Calculated properties

Calculations on N_B in c-BN (Q = -1, S = 1/2, point group ~Cs) with DD-PBE0 on HSE06 geometries yield a spin population summed over all B atoms of 0.03 electrons and a spin population summed over all N atoms of 0.97 electrons.